Relaxed structures from a DFT study of interstitial H near the interface of nitrided SiO2 on 4H-SiC(11-20)

They can include metastable forms and reference structures, such as a clean host or a free molecule. Learned potentials proposed many of the starting structures, and made any amorphous part.

A periodic cell (C68H5N12O60Si107, net moment 1 μB), relaxed in r2SCAN:
252
Lattice="10.6618 0 0 0 10.0772 0 0.2082 1.0451 27.3764" pbc="T T T"
Si 2.629 0.176 0.614
C 2.717 2.135 0.566
Si 0.942 2.885 0.65
Si 8.007 0.401 0.744
Si 9.949 5.392 0.695
Si 6.187 7.821 0.72
C 6.295 9.693 0.705
Si 6.263 2.855 0.792
Si 4.582 5.289 0.784
Si 0.927 7.846 0.781
N 0.997 9.609 0.849
N 7.85 2.152 0.909
N 0.872 4.648 0.851
N 6.208 4.609 0.894
N 4.613 7.043 0.9
N 10.001 7.141 0.896
C 0.035 2.131 2.137
C 8.928 4.671 2.122
C 7.199 7.173 2.148
C 3.613 9.663 2.127
Si 0.069 0.243 2.181
Si 5.369 0.267 2.209
C 5.342 2.15 2.249
Si 3.578 2.749 2.215
Si 8.908 2.78 2.186
C 3.578 4.645 2.22
Si 1.815 5.276 2.21
Si 7.159 5.288 2.202
C 1.869 7.156 2.217
Si 3.639 7.758 2.215
Si 8.973 7.803 2.187
C 8.957 9.702 2.159
Si 2.714 0.217 3.717
Si 8.066 0.251 3.742
C 2.688 2.12 3.733
Si 0.912 2.757 3.732
C 0.931 4.648 3.749
Si 9.818 5.285 3.731
C 9.828 7.186 3.747
Si 6.295 7.803 3.735
C 0.933 9.691 3.741
C 6.281 9.694 3.731
C 8.058 2.154 3.754
Si 6.267 2.771 3.772
C 6.281 4.664 3.759
Si 4.491 5.279 3.766
C 4.515 7.178 3.763
Si 0.957 7.799 3.758
Si 0.054 0.245 5.286
Si 5.388 0.245 5.279
C 0.045 2.137 5.282
C 5.377 2.139 5.293
Si 3.597 2.756 5.284
Si 8.935 2.766 5.295
C 3.602 4.645 5.291
C 8.935 4.654 5.274
Si 1.826 5.279 5.286
Si 7.163 5.288 5.292
C 1.841 7.173 5.285
C 7.174 7.18 5.271
Si 3.616 7.803 5.289
Si 8.946 7.807 5.288
C 3.611 9.689 5.263
C 8.943 9.693 5.276
C 2.711 2.137 6.826
C 8.043 2.14 6.834
Si 0.938 2.762 6.822
Si 6.266 2.766 6.828
C 0.942 4.649 6.824
C 6.274 4.653 6.827
Si 4.497 5.281 6.825
Si 9.831 5.286 6.815
C 4.507 7.177 6.823
C 9.84 7.177 6.816
Si 0.954 7.802 6.818
Si 6.285 7.806 6.811
C 0.947 9.69 6.827
C 6.276 9.692 6.813
Si 2.724 10.319 6.816
Si 8.054 10.318 6.818
C 1.843 7.176 8.348
C 7.175 7.178 8.342
Si 8.947 7.805 8.345
Si 5.385 10.325 8.344
C 5.378 2.141 8.362
C 10.712 2.138 8.363
Si 3.604 2.765 8.365
Si 8.938 2.764 8.37
C 3.608 4.652 8.363
C 8.941 4.651 8.356
Si 1.835 5.284 8.355
Si 7.169 5.289 8.353
Si 3.616 7.807 8.359
C 3.612 9.693 8.355
C 8.947 9.691 8.355
Si 10.718 10.324 8.368
C 2.711 2.138 9.917
C 8.042 2.139 9.914
Si 0.932 2.76 9.9
Si 6.268 2.767 9.89
C 0.944 4.647 9.896
C 6.279 4.655 9.895
Si 4.505 5.288 9.889
Si 9.83 5.279 9.889
C 4.52 7.181 9.897
C 9.848 7.174 9.88
Si 0.966 7.801 9.882
Si 6.295 7.806 9.874
C 0.953 9.688 9.919
C 6.284 9.693 9.879
Si 2.728 10.314 9.9
Si 8.062 10.322 9.892
C 10.706 2.133 11.445
C 5.384 2.152 11.428
Si 3.599 2.771 11.448
C 8.931 4.645 11.441
C 3.627 4.662 11.434
Si 1.844 5.274 11.415
Si 7.16 5.292 11.423
C 1.859 7.178 11.411
C 7.188 7.187 11.408
Si 3.636 7.807 11.429
Si 8.973 7.807 11.409
C 8.949 9.695 11.435
Si 5.403 10.33 11.402
Si 8.924 2.753 11.452
C 3.619 9.7 11.451
Si 10.722 10.314 11.454
Si 9.854 5.287 12.939
C 6.302 9.696 12.949
C 2.67 2.147 13.039
C 8.022 2.128 13.043
Si 0.898 2.729 12.999
Si 6.253 2.777 12.973
C 0.941 4.631 12.974
C 6.274 4.665 13.012
Si 4.49 5.293 12.985
C 4.566 7.176 13.009
C 9.902 7.173 12.95
Si 1.009 7.79 12.959
Si 6.332 7.802 12.959
Si 2.72 10.342 12.99
Si 8.073 10.299 12.988
C 0.966 9.68 13.072
N 2.026 7.115 14.246
N 10.582 2.008 14.33
N 5.233 2.151 14.27
N 3.503 4.632 14.32
N 7.33 7.143 14.278
N 9.014 9.582 14.345
Si 1.891 5.376 14.399
Si 7.251 5.383 14.442
Si 8.945 7.816 14.412
Si 5.356 10.464 14.35
Si 8.993 2.768 14.524
Si 3.648 2.879 14.45
C 9.007 4.671 14.536
Si 3.606 7.826 14.461
C 3.665 9.691 14.479
Si 10.591 10.337 14.502
H 3.153 10.05 15.38
O 6.362 10.136 15.584
O 0.928 5.163 15.733
O 9.647 7.119 15.749
H 8.426 2.282 15.806
O 6.481 4.924 15.803
Si 9.986 5.505 15.886
O 4.21 7.351 15.913
O 3.139 2.524 15.994
O 0.416 9.892 16.075
O 4.168 4.687 17.144
Si 6.449 10.035 17.146
Si 5.758 5.037 17.212
Si 3.348 3.321 17.395
O 9.543 5.061 17.398
Si 4.694 7.594 17.419
O 7.889 9.409 17.576
Si 0.617 10.057 17.637
O 5.254 9.092 17.68
O 6.46 1.394 17.834
O 5.869 6.545 17.779
O 1.917 3.575 18.092
O 0.37 1.458 18.152
O 6.42 3.99 18.249
O 1.95 9.443 18.271
O 4.23 2.485 18.488
O 3.468 7.363 18.466
Si 5.833 2.566 18.72
O 10.116 9.161 18.701
Si 0.96 2.688 19.034
Si 9.871 5.018 18.964
Si 8.418 9.314 19.07
O 0.447 6.029 19.306
Si 2.785 8.52 19.335
O 10.323 3.543 19.454
H 10.627 8.825 19.466
O 7.841 8.015 19.791
O 8.626 5.5 19.898
O 8.255 10.601 20.007
O 3.928 9.354 20.083
O 6.288 2.352 20.245
O 1.811 2.143 20.285
O 1.716 7.955 20.43
Si 0.665 6.759 20.736
Si 8.42 6.855 20.769
Si 7.175 1.247 21.017
O 9.905 7.46 21.132
Si 4.545 9.802 21.512
O 6.133 10.166 21.48
Si 2.335 1.848 21.778
O 3.74 1.068 21.871
O 1.025 5.73 21.914
O 7.487 6.637 22.045
O 8.051 1.99 22.146
O 1.164 0.968 22.474
O 4.288 8.585 22.533
O 2.61 3.194 22.633
O 9.69 4.128 22.656
O 7.008 4.242 22.943
Si 8.33 3.303 23.073
Si 10.836 5.172 23.198
Si 6.838 5.815 23.314
O 5.3 6.323 23.541
Si 4.93 7.896 23.855
O 10.154 6.402 23.953
O 6.384 8.55 24.044
Si 1.006 10.85 24.083
Si 2.309 3.411 24.219
O 1.212 4.585 24.268
O 10.113 10.737 24.422
O 1.905 9.601 24.522
O 8.588 2.812 24.593
O 7.688 6.004 24.678
O 1.618 2.08 24.813
O 8.871 8.288 25.036
O 7.543 10.549 24.989
O 3.605 3.745 25.092
Si 9.093 6.692 25.132
O 3.991 8.233 25.129
Si 8.883 1.344 25.21
Si 7.414 8.961 25.201
Si 2.838 9.185 25.786
Si 4.042 3.995 26.637
O 9.549 6.14 26.571
O 6.886 8.416 26.612
O 3.383 10.505 26.608
O 9.159 1.305 26.785
O 5.596 3.477 26.829
H 0.41 3.618 26.786
O 4.111 5.626 26.839
O 1.869 8.373 26.787
H 5.963 11.09 27.194

A periodic cell (C68H5N12O60Si107, charge +1), relaxed in r2SCAN:
252
Lattice="10.6618 0 0 0 10.0772 0 0.2082 1.0451 27.3764" pbc="T T T"
Si 2.623 0.173 0.61
C 2.713 2.131 0.566
Si 0.938 2.882 0.644
Si 8.003 0.398 0.741
Si 9.944 5.389 0.692
Si 6.183 7.817 0.719
C 6.291 9.689 0.708
Si 6.259 2.853 0.787
Si 4.577 5.286 0.782
Si 0.921 7.844 0.782
N 7.845 2.149 0.91
N 0.867 4.645 0.856
N 6.202 4.606 0.898
N 4.609 7.039 0.909
N 9.996 7.138 0.905
N 0.993 9.607 0.856
C 0.031 2.128 2.138
C 8.923 4.667 2.127
C 3.607 9.659 2.134
Si 0.064 0.24 2.178
Si 5.364 0.264 2.207
C 5.338 2.147 2.248
Si 3.573 2.746 2.209
Si 8.902 2.777 2.18
C 3.573 4.642 2.223
Si 1.81 5.273 2.209
Si 7.153 5.284 2.201
C 1.863 7.154 2.225
C 7.193 7.171 2.155
Si 3.634 7.753 2.214
Si 8.967 7.799 2.188
C 8.951 9.7 2.166
Si 2.709 0.219 3.717
Si 8.058 0.248 3.742
C 2.684 2.118 3.732
Si 0.909 2.752 3.728
Si 9.812 5.283 3.731
Si 6.287 7.799 3.738
C 0.928 9.687 3.746
C 6.276 9.691 3.734
C 8.054 2.151 3.755
Si 6.261 2.767 3.767
C 0.925 4.645 3.753
C 6.275 4.661 3.763
Si 4.484 5.274 3.766
C 4.506 7.175 3.771
C 9.819 7.183 3.755
Si 0.946 7.794 3.761
Si 0.05 0.239 5.287
Si 5.384 0.239 5.277
C 0.041 2.133 5.281
C 5.372 2.134 5.294
Si 3.591 2.751 5.279
Si 8.929 2.761 5.293
C 3.594 4.64 5.295
C 8.929 4.651 5.278
Si 1.817 5.273 5.289
Si 7.154 5.283 5.293
C 1.831 7.17 5.294
C 7.165 7.177 5.281
Si 3.61 7.796 5.295
Si 8.939 7.8 5.29
C 3.604 9.685 5.27
C 8.935 9.688 5.284
C 2.707 2.132 6.826
C 8.039 2.136 6.834
Si 0.931 2.756 6.82
Si 6.261 2.76 6.827
C 0.932 4.644 6.829
C 6.265 4.649 6.832
Si 4.487 5.276 6.829
Si 9.821 5.279 6.819
C 4.494 7.172 6.835
C 9.826 7.173 6.827
Si 0.941 7.796 6.826
Si 6.27 7.799 6.817
C 0.938 9.684 6.832
C 6.268 9.686 6.819
Si 2.713 10.316 6.818
Si 8.045 10.319 6.822
C 5.372 2.136 8.362
C 10.705 2.131 8.365
Si 3.596 2.758 8.367
Si 8.929 2.757 8.369
C 3.598 4.646 8.368
C 8.93 4.645 8.363
Si 1.822 5.276 8.362
Si 7.156 5.28 8.362
C 1.831 7.171 8.361
C 7.162 7.173 8.353
Si 3.606 7.797 8.368
Si 8.938 7.796 8.358
C 3.602 9.687 8.365
C 8.936 9.685 8.364
Si 5.379 10.319 8.352
Si 10.712 10.315 8.372
C 2.704 2.133 9.918
C 8.035 2.133 9.915
Si 0.925 2.752 9.903
Si 6.258 2.761 9.893
C 0.931 4.641 9.902
C 6.265 4.649 9.903
Si 4.491 5.279 9.899
Si 9.816 5.272 9.899
C 4.503 7.176 9.911
C 9.832 7.168 9.895
Si 0.948 7.791 9.894
Si 6.279 7.799 9.887
C 0.941 9.681 9.926
C 6.271 9.686 9.886
Si 2.716 10.314 9.909
Si 8.048 10.317 9.899
C 5.375 2.145 11.43
C 10.698 2.126 11.447
C 8.917 4.638 11.45
C 3.612 4.654 11.442
Si 1.827 5.264 11.429
Si 7.144 5.283 11.436
C 1.843 7.171 11.423
C 7.172 7.18 11.422
Si 3.624 7.796 11.45
Si 8.959 7.796 11.425
C 8.934 9.688 11.446
Si 5.391 10.321 11.413
Si 8.913 2.744 11.461
Si 3.587 2.763 11.455
C 3.604 9.693 11.461
Si 10.71 10.307 11.469
C 2.66 2.141 13.044
C 8.011 2.122 13.046
Si 0.886 2.721 13.008
Si 6.243 2.769 12.981
C 0.925 4.623 12.983
C 6.258 4.657 13.02
Si 4.474 5.286 12.999
Si 9.838 5.279 12.954
C 4.548 7.168 13.024
C 9.884 7.166 12.964
Si 0.993 7.781 12.976
Si 6.313 7.793 12.976
C 6.285 9.688 12.959
Si 2.703 10.335 13.005
Si 8.058 10.295 13.003
C 0.948 9.671 13.08
N 10.568 1.999 14.331
N 5.22 2.141 14.27
N 3.487 4.623 14.325
N 2.01 7.105 14.257
N 7.314 7.134 14.286
Si 1.876 5.367 14.415
Si 8.929 7.807 14.433
N 8.997 9.573 14.352
Si 5.344 10.457 14.37
Si 8.98 2.762 14.536
Si 3.635 2.87 14.466
C 8.99 4.664 14.546
Si 7.233 5.373 14.46
Si 3.589 7.819 14.482
C 3.648 9.685 14.49
Si 10.575 10.329 14.52
H 3.139 10.047 15.392
O 6.352 10.121 15.592
O 0.91 5.151 15.74
H 8.409 2.271 15.812
O 6.458 4.913 15.81
O 9.632 7.11 15.762
Si 9.969 5.493 15.907
O 4.196 7.343 15.924
O 3.129 2.513 16.002
O 0.399 9.883 16.081
O 4.151 4.676 17.148
Si 5.741 5.027 17.228
Si 6.438 10.026 17.16
Si 3.334 3.31 17.411
O 9.523 5.044 17.408
Si 4.679 7.586 17.435
O 7.879 9.401 17.584
Si 0.601 10.045 17.649
O 5.239 9.085 17.685
O 6.446 1.392 17.831
O 5.856 6.537 17.784
O 1.898 3.561 18.095
O 0.351 1.449 18.152
O 6.407 3.981 18.258
O 1.942 9.435 18.267
O 4.219 2.475 18.499
O 3.45 7.353 18.473
Si 5.822 2.556 18.733
O 10.106 9.146 18.705
Si 0.943 2.675 19.041
Si 9.852 5.004 18.979
Si 8.407 9.301 19.082
O 0.426 6.018 19.311
Si 2.768 8.513 19.343
O 10.306 3.529 19.463
H 10.62 8.804 19.467
O 7.825 8 19.795
O 8.604 5.486 19.907
O 8.246 10.589 20.015
O 3.913 9.341 20.091
O 1.799 2.126 20.285
O 6.282 2.338 20.253
O 1.688 7.952 20.427
Si 0.647 6.749 20.741
Si 8.401 6.842 20.778
Si 7.166 1.233 21.028
O 9.886 7.446 21.139
Si 4.534 9.791 21.519
O 6.122 10.151 21.484
Si 2.326 1.836 21.779
O 3.732 1.058 21.874
O 1.014 5.721 21.916
O 7.47 6.628 22.054
O 8.04 1.976 22.159
O 1.156 0.957 22.478
O 4.275 8.576 22.543
O 2.599 3.185 22.631
O 9.68 4.117 22.66
O 6.997 4.23 22.954
Si 8.32 3.292 23.08
Si 10.827 5.16 23.2
Si 6.825 5.802 23.323
O 5.289 6.312 23.556
Si 4.922 7.886 23.86
O 10.146 6.389 23.958
O 6.375 8.543 24.051
Si 1.001 10.841 24.085
Si 2.3 3.402 24.215
O 1.201 4.573 24.272
O 10.109 10.725 24.43
O 1.898 9.592 24.529
O 8.583 2.804 24.601
O 7.677 5.995 24.688
O 1.617 2.069 24.818
O 8.866 8.279 25.043
O 7.538 10.541 25.006
O 3.597 3.739 25.09
Si 9.084 6.682 25.132
O 3.989 8.224 25.142
Si 8.879 1.336 25.212
Si 7.409 8.952 25.203
Si 2.834 9.177 25.786
Si 4.037 3.991 26.629
O 9.541 6.134 26.577
O 6.884 8.406 26.619
O 3.38 10.497 26.616
O 9.159 1.299 26.791
O 5.59 3.473 26.83
H 0.402 3.616 26.785
O 4.105 5.621 26.844
O 1.869 8.369 26.798
H 5.96 11.085 27.195

A periodic cell (C68H5N12O60Si107, charge -1), relaxed in r2SCAN:
252
Lattice="10.6618 0 0 0 10.0772 0 0.2082 1.0451 27.3764" pbc="T T T"
Si 2.617 0.186 0.587
C 2.706 2.147 0.561
Si 0.93 2.895 0.621
Si 8.003 0.406 0.717
Si 9.909 5.395 0.675
Si 6.186 7.824 0.697
C 6.289 9.697 0.697
Si 6.25 2.864 0.768
N 0.845 4.658 0.841
Si 4.575 5.3 0.772
Si 0.918 7.854 0.763
N 7.838 2.158 0.904
N 6.197 4.615 0.897
N 4.613 7.049 0.909
N 9.995 7.147 0.899
N 0.99 9.618 0.852
C 0.028 2.141 2.128
C 8.92 4.677 2.135
C 7.194 7.182 2.146
C 3.606 9.672 2.123
Si 0.063 0.252 2.166
Si 5.364 0.274 2.192
C 5.336 2.158 2.239
Si 3.569 2.757 2.192
Si 8.898 2.788 2.169
C 3.568 4.654 2.215
Si 1.801 5.286 2.187
Si 7.153 5.295 2.192
C 1.862 7.166 2.213
Si 3.634 7.766 2.2
Si 8.968 7.811 2.174
C 8.95 9.712 2.156
Si 2.713 0.231 3.704
Si 8.063 0.259 3.729
C 2.687 2.13 3.724
C 8.056 2.161 3.748
Si 0.911 2.764 3.714
C 0.927 4.657 3.741
Si 9.813 5.293 3.722
C 9.824 7.195 3.745
Si 0.951 7.805 3.746
Si 6.292 7.81 3.723
C 0.932 9.699 3.737
C 6.28 9.702 3.723
Si 6.263 2.778 3.755
C 6.275 4.672 3.755
Si 4.484 5.286 3.753
C 4.51 7.188 3.759
Si 0.06 0.251 5.279
Si 5.393 0.251 5.267
C 0.049 2.146 5.272
C 5.38 2.146 5.286
Si 3.598 2.762 5.269
Si 8.936 2.773 5.284
C 3.602 4.652 5.285
C 8.937 4.662 5.272
Si 1.825 5.285 5.275
Si 7.162 5.294 5.282
C 1.841 7.182 5.28
C 7.174 7.189 5.267
Si 3.619 7.809 5.281
Si 8.949 7.812 5.279
C 3.613 9.698 5.259
C 8.944 9.701 5.274
C 2.72 2.145 6.817
C 8.052 2.149 6.827
Si 0.944 2.768 6.812
Si 6.274 2.772 6.819
C 0.946 4.657 6.817
C 6.278 4.662 6.822
Si 4.5 5.288 6.816
Si 9.834 5.292 6.811
C 4.509 7.185 6.816
C 9.841 7.186 6.813
Si 0.956 7.808 6.814
Si 6.286 7.811 6.805
C 0.952 9.698 6.823
C 6.282 9.699 6.808
Si 2.728 10.328 6.81
Si 8.06 10.331 6.816
C 1.851 7.184 8.343
C 7.183 7.186 8.336
Si 8.959 7.809 8.349
Si 5.4 10.331 8.348
C 5.391 2.149 8.354
C 10.724 2.145 8.356
Si 3.614 2.77 8.36
Si 8.947 2.769 8.365
C 3.617 4.658 8.353
C 8.949 4.658 8.353
Si 1.84 5.289 8.351
Si 7.175 5.293 8.353
Si 3.627 7.81 8.352
C 3.621 9.7 8.353
C 8.956 9.698 8.355
Si 0.07 10.328 8.37
C 2.729 2.146 9.908
C 8.06 2.147 9.909
Si 0.949 2.764 9.9
Si 6.283 2.774 9.89
C 0.955 4.654 9.888
C 6.29 4.663 9.891
Si 4.515 5.291 9.886
Si 9.84 5.286 9.893
C 4.529 7.188 9.881
C 9.858 7.182 9.877
Si 0.974 7.806 9.884
Si 6.306 7.812 9.876
C 0.966 9.696 9.919
C 6.297 9.7 9.877
Si 2.742 10.328 9.906
Si 8.076 10.33 9.9
C 10.727 2.14 11.438
C 5.405 2.159 11.422
C 3.641 4.665 11.421
C 8.947 4.652 11.439
Si 1.856 5.278 11.42
Si 7.174 5.296 11.432
C 1.873 7.187 11.401
C 7.206 7.193 11.4
Si 3.656 7.81 11.424
Si 8.992 7.811 11.417
C 3.637 9.707 11.448
C 8.968 9.703 11.439
Si 5.425 10.334 11.416
Si 3.614 2.774 11.452
Si 8.943 2.758 11.462
Si 10.746 10.32 11.481
C 9.92 7.184 12.943
C 8.048 2.139 13.041
C 2.696 2.152 13.032
Si 0.919 2.733 13.009
Si 6.278 2.781 12.983
C 0.96 4.637 12.964
C 6.294 4.672 13.01
Si 4.509 5.298 12.981
Si 9.873 5.296 12.953
C 4.587 7.18 12.961
Si 1.028 7.802 12.967
Si 6.352 7.807 12.961
C 6.328 9.703 12.952
Si 2.744 10.345 13.01
Si 8.107 10.311 13.017
C 0.987 9.69 13.083
N 2.058 7.116 14.221
N 10.606 2.021 14.32
N 5.255 2.149 14.26
N 3.521 4.632 14.292
N 7.357 7.15 14.259
N 9.055 9.593 14.348
Si 1.915 5.381 14.402
Si 3.645 7.818 14.431
Si 8.972 7.832 14.428
Si 5.405 10.462 14.396
Si 9.025 2.785 14.539
Si 3.67 2.881 14.468
C 9.034 4.687 14.536
Si 7.275 5.39 14.464
C 3.701 9.687 14.482
Si 10.645 10.346 14.592
H 3.181 10.018 15.392
O 6.452 10.145 15.582
O 0.95 5.17 15.712
O 9.691 7.134 15.725
H 8.444 2.29 15.805
O 6.517 4.923 15.807
O 4.355 7.24 15.761
Si 10.012 5.521 15.922
O 3.145 2.527 15.98
O 0.504 9.947 16.105
O 4.201 4.658 17.087
Si 5.779 5.023 17.23
Si 6.431 9.966 17.173
Si 4.675 7.56 17.314
Si 3.355 3.321 17.406
O 9.555 5.089 17.394
O 5.109 9.103 17.477
O 7.718 9.192 17.702
O 6.441 1.353 17.803
O 5.865 6.547 17.756
Si 0.585 10.027 17.764
O 0.433 1.515 18.132
O 1.936 3.638 18.069
O 6.419 3.938 18.224
O 3.363 7.31 18.181
O 1.98 9.466 18.358
O 4.23 2.467 18.476
O 10.08 9.223 18.538
Si 5.836 2.516 18.719
Si 0.948 2.763 19.016
Si 9.761 5.13 19.016
Si 8.563 9.222 19.09
Si 2.796 8.365 19.277
O 10.357 3.676 19.438
O 10.742 6.335 19.425
O 8.325 5.362 19.75
O 8.103 7.964 19.966
O 4.116 9.06 19.959
O 8.245 10.556 19.967
O 6.279 2.284 20.237
O 1.79 2.255 20.289
O 2.022 7.587 20.397
Si 8.227 6.596 20.828
Si 0.501 7.035 20.909
Si 7.18 1.158 20.988
H 10.759 8.44 21.2
Si 4.563 9.631 21.395
O 6.127 10.09 21.469
O 3.66 0.862 21.625
Si 2.362 1.791 21.708
O 9.56 6.603 21.692
O 1.103 5.85 21.937
O 6.984 6.448 21.861
O 8.013 1.922 22.153
O 1.155 0.996 22.459
O 4.282 8.515 22.536
O 2.831 3.03 22.64
O 9.594 4.113 22.642
O 6.895 4.117 23.02
Si 10.764 5.232 23.05
Si 8.28 3.255 23.057
Si 6.69 5.707 23.28
O 5.198 6.238 23.716
Si 4.898 7.841 23.859
O 1.129 4.416 24.043
O 6.366 8.483 24.045
Si 2.302 3.365 24.131
Si 1.015 10.847 24.05
O 10.296 6.296 24.178
O 10.13 10.705 24.439
O 7.695 5.983 24.542
O 1.893 9.579 24.505
O 8.559 2.765 24.591
O 1.672 2.032 24.822
O 8.864 8.232 25.046
O 7.546 10.493 25.007
O 3.536 3.79 25.089
Si 9.071 6.628 25.11
Si 8.88 1.307 25.182
O 3.999 8.245 25.16
Si 7.409 8.902 25.172
Si 2.827 9.186 25.755
Si 4.012 4.016 26.599
O 9.385 6.126 26.637
O 6.881 8.393 26.614
O 3.373 10.501 26.614
O 9.153 1.295 26.777
O 5.568 3.493 26.822
H 0.396 3.626 26.763
O 4.091 5.641 26.848
O 1.869 8.384 26.792
H 5.962 11.088 27.179
